First-principles data

1. amorphous InGaZnO4 surface at a coverage of 6.9 OH per nm², O atom (in Cl3HOTa; bonded to H and Ta) of the adsorbed product of the step O-TaCl4* + H2O → O-TaCl3(OH)* + HCl (earlier: TaCl5 binds at O-H and loses Cl as HCl), surface coverage 0.86 nm⁻²: r2SCAN on r2SCAN+rVV10 geometries (remark: one small patch, and a learned potential made the glass; the surface is metastable, as it has a lower form; the product may have lower forms) atoms-in-molecules (AIM) charge on O in the ground state -1.15 e, Bader charge on core-ionised O, counting the hole's positive charge -0.90 e, Bader electrons gained by the adsorbate upon core-hole creation (overestimates the charge transfer) 0.21
2. bixbyite diindium trioxide, oxygen divacancy (VO–VO), charge state +2: DFT (r2SCAN) (remark: the vacancy's electrons may be shared out unevenly) average Bader charge of 2 O atoms 3.9 Å from the defect center -1.27 e, average Bader charge of 2 O atoms 4.0 Å from the defect center -1.27 e
3. α-cristobalite SiO2(101) with 4.9 Q³ silanols/nm², O atom (in Cl2HOSi; bonded to H and Si; accepting an H bond from O, donating an H bond to O) of the adsorbed product of the step O-SiCl3* + H2O → O-SiCl2(OH)* + HCl (earlier: SiCl4 binds at O-H and loses Cl as HCl), surface coverage 0.61 nm⁻²: r2SCAN on r2SCAN+rVV10 geometries (remark: the product may have lower forms) atoms-in-molecules (AIM) charge on O in the ground state -1.48 e, Bader charge on core-ionised O, counting the hole's positive charge -0.86 e, Bader electrons gained by the adsorbate upon core-hole creation (overestimates the charge transfer) 0.13
4. bare (0001) surface of α-Al2O3, surface O atom (bonded to 3 Al, and to Ga of the adsorbate; level with the adsorbate-free surface's top heavy atom; one of 3 alike) beside reacted GaMe3 (split into CH3Ga (on O) and 2 × CH3 (on Al)), surface coverage 0.73 nm⁻²: r2SCAN on r2SCAN+rVV10 geometries (remark: other products may be lower) atoms-in-molecules (AIM) charge on O in the ground state -1.58 e, Bader charge on core-ionised O, counting the hole's positive charge -0.94 e, difference between the highest and lowest initial-state O 1s shifts of like atoms 0.11 eV
5. ordered Hf0.5Zr0.5O2 [No. 7], Zr-site vacancy next to F on the O site (VZr–FO), ferroelectric orthorhombic phase with alternating (001) planes of Hf and Zr, q = -1, at the O site neighboring 2 Hf at 2.04–2.13 Å and 1 Zr at 2.17 Å: DFT (r2SCAN) atoms-in-molecules (AIM) charge of one oxygen atom 2.1 Å from the defect's center -0.63 e, atoms-in-molecules (AIM) charge of one oxygen atom 2.2 Å from the defect's center -1.27 e, Bader charge of one O atom 2.4 Å from the defect center (lower value of the 2 types at that distance) -1.25 e, Bader charge on a single O atom at 2.4 Å from the defect centre, the higher of 2 distinct values there -0.77 e, atoms-in-molecules (AIM) charge of one hafnium atom 2.6 Å from the defect's center 2.66 e, atoms-in-molecules (AIM) charge of one oxygen atom 2.7 Å from the defect's center -1.31 e
6. C-type yttrium sesquioxide, Sb on the Y site (SbY), charge 0, on the Y site with 6 O at 2.28 Å, atom: O with 1 Sb at 2.14 Å and 3 Y at 2.32 to 2.42 Å, 2.1 Å from the defect: DFT (r2SCAN) QTAIM atomic charge of O in the ground state -1.42 e, shift in the QTAIM atomic charge of O from its value in the defect-free crystal 0.05 e
7. fluorinated monoclinic HfO2(-111) with a surface F density of 18.3 × 10¹⁴ cm⁻², O atom (bonded to C, and to Hf of the surface) of intact adsorbed acetic acid, surface coverage 0.76 nm⁻²: r2SCAN on r2SCAN+rVV10 geometries (remark: the surface is metastable, as it has a lower form; a bond of the surface opens) atoms-in-molecules (AIM) charge on O in the ground state -1.26 e, Bader charge on core-ionised O, counting the hole's positive charge -0.72 e, Bader electrons gained by the adsorbate upon core-hole creation (overestimates the charge transfer) 0.16
8. bare monoclinic ZrO2(-111), surface O atom (bonded to O and 3 Zr; 2.5 Å below the adsorbate-free surface's top heavy atom; O-O 1.48 Å, O-Zr 2.20 to 2.68 Å) beside reacted F2 (split into 2 × F (on Zr)), coverage 0.75 per nm²: r2SCAN on r2SCAN+rVV10 geometries (remark: other products may be lower) atoms-in-molecules (AIM) charge on O in the ground state -0.68 e
9. zircon-type hafnium(IV) silicate, Hf-site vacancy (VHf), charge 0, atom: O with 1 O at 1.49 Å and 1 Si at 1.70 Å, 1.9 Å from the defect: DFT (r2SCAN) QTAIM atomic charge of O in the ground state -0.78 e, shift in the QTAIM atomic charge of O from its value in the defect-free crystal 0.70 e
10. Si0.5Ge0.5(100), with OH on each dimer's Si and H on its Ge, on alternate sides of the row, O atom (in ClMoO2; bonded to Mo; accepting an H bond from O; one of 2 alike) of the adsorbed product of the step O-H* + MoO2Cl2 → O-MoO2Cl* + HCl, coverage 0.82 per nm²: r2SCAN on r2SCAN+rVV10 geometries (remark: one random arrangement of the alloy; the product may have lower forms) atoms-in-molecules (AIM) charge on O in the ground state -0.85 e
11. TaN(001)/amorphous Al2O3/TaN(001) with an excess of 4.8 O atoms nm⁻², added O atom (bonded to 4 Ta at 2.02 to 2.05 Å; 3.3 Å into the electrode from the electrode's outer plane) at interstitial O (3.3 Å into the electrode from the electrode's outer plane) in a stack: DFT (r2SCAN) (remark: one small model of the interface; the stack has a lower, rebuilt form; includes a wider rearrangement of the stack) oxygen net charge from Bader partitioning of the ground-state density -1.27 e
12. clean NiAl(110), O atom (bonded to Mo, and to Al of the surface) of intact adsorbed MoOCl4, surface coverage 1.08 nm⁻²: r2SCAN on r2SCAN+rVV10 geometries (remark: may be in another magnetic state; at best metastable, as a reacted form is lower) atoms-in-molecules (AIM) charge on O in the ground state -1.14 e, Bader charge on core-ionised O, counting the hole's positive charge -0.81 e, Bader electrons gained by the adsorbate upon core-hole creation (overestimates the charge transfer) 0.83
13. tetragonal tin(II) oxide, H interstitial defect (H_i), charge +1, atom: O with 1 H at 0.99 Å and 3 Sn at 2.24 to 2.34 Å, 1.0 Å from the defect: DFT (r2SCAN) QTAIM atomic charge of O in the ground state -1.34 e, shift in the QTAIM atomic charge of O from its value in the defect-free crystal -0.02 e
14. bare CoSi2(111), ending in a Si-Co-Si trilayer, O atom (bonded to C; one of 3 alike) of intact adsorbed Co(CO)3(NO), coverage 0.91 per nm²: r2SCAN on r2SCAN+rVV10 geometries (remark: at best metastable, as a reacted form is lower) atoms-in-molecules (AIM) charge on O in the ground state -1.14 e, Bader charge on core-ionised O, counting the hole's positive charge -0.72 e, Bader electrons gained by the adsorbate upon core-hole creation (overestimates the charge transfer) 0.75, difference between the highest and lowest initial-state O 1s shifts of like atoms 0.07 eV
15. IrAl [Pm-3m], O trapped at a vacancy of Ir, O next to 4 Al and 1 Ir: DFT (r2SCAN) (remark: the real crystal is probably full of vacancies, unlike this ideal one) partial charge on oxygen from Bader analysis -1.60 e, QTAIM atomic basin volume of O 11.0 Å^3
16. TaN(001)/amorphous HfO2/TaN(001) with an excess of 4.8 O atoms nm⁻², added O atom (bonded to 1 Ta at 1.99 Å and 2 Hf at 2.03 to 2.17 Å; 2.2 Å into the amorphous HfO2 from the electrode's outer plane) at interstitial O (2.2 Å into the amorphous HfO2 from the electrode's outer plane) in a stack: DFT (r2SCAN) (remark: one small model of the interface; the stack has a lower, rebuilt form) oxygen net charge from Bader partitioning of the ground-state density -1.25 e, electron gain on the core-hole atom in bands within about 1 eV of the Fermi level 0.00
17. rutile germanium(IV) oxide [No. 136], O-site vacancy next to As on the Ge site (VO–AsGe), charge state +1: DFT (r2SCAN) atoms-in-molecules (AIM) charge of one oxygen atom 2.1 Å from the defect's center -1.24 e, average Bader charge of 2 O atoms 2.2 Å from the defect center -1.25 e, atoms-in-molecules (AIM) charge of one oxygen atom 2.3 Å from the defect's center -1.25 e, atoms-in-molecules (AIM) charge of one germanium atom 2.4 Å from the defect's center 2.47 e, atoms-in-molecules (AIM) charge of one germanium atom 2.7 Å from the defect's center 2.49 e, q_Bader(O) at 2.8 Å from the defect centre (mean of 2 atoms, lower-valued of 2 distinct sets there) -1.28 e
18. zincblende gallium monoarsenide, O on the As site next to B on the Ga site (OAs–BGa), charge +1, atom: O with 1 B at 1.32 Å and 1 Ga at 1.99 Å, part of the defect: DFT (r2SCAN) QTAIM atomic charge of O in the ground state -1.49 e
19. wurtzite zinc monoxide [No. 186], N on the O site next to F on the O site (NO–FO), charge state 0: DFT (r2SCAN) atoms-in-molecules (AIM) charge of one oxygen atom 3.9 Å from the defect's center -1.27 e, atoms-in-molecules (AIM) charge of one oxygen atom 4.3 Å from the defect's center -1.27 e, atoms-in-molecules (AIM) charge of one zinc atom 4.5 Å from the defect's center 1.28 e, average Bader charge of 2 O atoms 4.6 Å from the defect center -1.27 e
20. beta-gallium sesquioxide, O self-interstitial next to Si on the Ga site (O_i–Si_Ga), charge +1, Ga position with CN 4 and d(Ga–O) = 1.84–1.87 Å, plus O position with CN 3 and d(O–Ga) = 1.84–1.94 Å: DFT (r2SCAN) atoms-in-molecules (AIM) charge of one oxygen atom 0.8 Å from the defect's center -0.83 e, atoms-in-molecules (AIM) charge of one oxygen atom 1.7 Å from the defect's center -0.71 e, atoms-in-molecules (AIM) charge of one oxygen atom 1.9 Å from the defect's center -1.50 e, average Bader charge of 2 O atoms 2.1 Å from the defect center -1.48 e, average Bader charge of 2 O atoms 2.9 Å from the defect center -1.28 e, q_Bader(Ga) at 3.0 Å from the defect centre (mean of 2 atoms, lower-valued of 2 distinct sets there) 1.92 e
21. β-Si3N4(0001) termination carrying 6.0 NH2 + 6.0 NH per nm², O atom (in C5H13O2Si; bonded to C and Si; one of 2 alike) of the adsorbed product of the step N-H* + Si(nPr)(OMe)3 → N-Si(nPr)(OMe)2* + MeOH, surface coverage 0.67 nm⁻²: r2SCAN on r2SCAN+rVV10 geometries (remark: the product may have lower forms) atoms-in-molecules (AIM) charge on O in the ground state -1.39 e, Bader charge on core-ionised O, counting the hole's positive charge -0.78 e, Bader electrons gained by the adsorbate upon core-hole creation (overestimates the charge transfer) 0.11, difference between the highest and lowest initial-state O 1s shifts of like atoms 0.27 eV
22. hexagonal gallium mononitride, Zn on the Ga site next to O on the N site (ZnGa–ON), charge 0, atom: O with 3 Ga at 1.96 to 1.98 Å and 1 Zn at 2.19 Å, part of the defect: DFT (r2SCAN) QTAIM atomic charge of O in the ground state -1.32 e
23. TiN(001)/amorphous Al2O3/TiN(001) with an excess of 5.2 O atoms nm⁻², O atom (bonded to 3 Al at 1.77 to 1.90 Å; 2.4 Å from the defect's centre; 4.1 Å into the amorphous Al2O3 from the electrode's outer plane) at an O vacancy (3.8 Å into the amorphous Al2O3 from the electrode's outer plane) in a stack: DFT (r2SCAN) (remark: one small model of the interface; the stack has a lower, rebuilt form) oxygen net charge from Bader partitioning of the ground-state density -1.73 e, electron gain on the core-hole atom in bands within about 1 eV of the Fermi level 0.00
24. hydroxylated anatase TiO2(001), with 4.7 terminal OH per nm², surface O atom (bonded to H and Ti; accepting an H bond from O, donating an H bond to O; 0.1 Å below the surface's top heavy atom; O-Ti 1.84 Å; one of 3 alike): r2SCAN on r2SCAN+rVV10 geometries (remark: the real surface's full reconstruction is left out) atoms-in-molecules (AIM) charge on O in the ground state -1.26 e, Bader charge on core-ionised O, counting the hole's positive charge -0.80 e, difference between the highest and lowest initial-state O 1s shifts of like atoms 0.17 eV
25. excess oxygen atom in a-Ta50N32O18, in one simulation cell, at the highest saddle point of the most favorable long-range diffusion path, 1.99, 2.02 and 2.08 Å from neighboring Ta atoms: DFT (r2SCAN) (remark: a learned potential made the glass) AIM charge of O -1.32 e, approx. partial volume V_O 11.1 Å^3, max. host atom displacement (Ta moves most) 0.43 Å
26. bare InP(110), O atom (bonded to H and C; donating an H bond to O) of intact adsorbed acetylacetone (enol), coverage 0.68 per nm²: r2SCAN on r2SCAN+rVV10 geometries atoms-in-molecules (AIM) charge on O in the ground state -1.24 e